Compound, Case, Functional, Remark, Gallium 2p3/2 ionisation energy referred to the vacuum level and calibrated against one measured line [eV]
bare a-InGaZnO4, surface Ga atom (bonded to 4 O; 2.5 Å below the surface's top heavy atom), HSE06 ΔSCF on r2SCAN+rVV10 geometries, "its lab check passed, but had no case like this; one small patch, and a learned potential made the glass; its calibration, in a metal, may not carry over", 1122.81
GaN(0001) slab with a mixed top termination of 75% Ga–NH2 and 25% Ga–NH3, surface Ga atom (bonded to 4 N; 1.9 Å below the surface's top heavy atom; one of 12 alike), r2SCAN ΔSCF on r2SCAN+rVV10 geometries, "its lab check passed, but had no case like this; the slab has an unscreened polarization field; its calibration, in a metal, may not carry over", 1120.85